1. SrGa4O7 [C2/c]: r2SCAN meta-GGA lowest optical phonon frequency at Γ (imaginary shown as negative) 74.47 cm-1, average ε∞ 3.111, direction-averaged n(0) 1.764